Calculated properties

monoclinic HfO₂(1̄11), bare, reaction N2H4 → NHNH2* + H* (dissociative adsorption), slab area 1.31 nm² per cell | r2SCAN+rVV10 (remark: not checked against measurements) | initial-state adsorption energy ΔE_ads (negative if energetically favourable): -2.12 eV | final-state energy referenced to the separated reactants: -1.27 eV | ΔE from isolated reactants to the product in its lowest-energy configuration found: -1.95 eV
α-cristobalite SiO₂(101) with 4.9 NH₂ per nm², etch step (*O)3Si(NH2) + HF(g) → (*O)3SiF + NH3(g) (HF replacing NH2), supercell cross-section 1.63 nm² | HSE06-D3(BJ)//r2SCAN+rVV10 with a CCSD(T) cluster correction (remark: not checked against measurements; the surface is metastable, as it has a lower form) | binding energy of the reactant to the surface (negative if bound): -0.58 eV | ΔE_rxn with reactants and products at infinite separation: -0.68 eV | reaction energy from separated reactants to adsorbed products: -1.05 eV | desorption energy of the gas-phase product: 0.37 eV
otherwise H-covered Si(001)-2×1, reaction PCl3(g) → PCl2* + Cl* (dissociative adsorption) at neighbouring atoms of two dimers in one row (bare Si and bare Si), 2.36 nm² cell | ωB97M-V//r2SCAN+rVV10 (remark: not checked against measurements) | binding energy before reaction (negative if bound): -1.23 eV | product energy referenced to the separated reactants: -3.76 eV
(111) surface of germanium with every outermost atom terminated by a single hydrogen atom, etch step (*Ge)SiHCl2 + H2O(g) → *GeH + SiHCl2(OH)(g) (H2O breaking the last Si-Ge back bond), supercell cross-section 1.25 nm² | rev-vdW-DF2//r2SCAN+rVV10 (remark: not checked against measurements) | binding energy of the reactant to the surface (negative if bound): -0.19 eV | ΔE_rxn with reactants and products at infinite separation: -0.46 eV | reaction energy from separated reactants to adsorbed products: -0.69 eV | desorption energy of the gas-phase product: 0.23 eV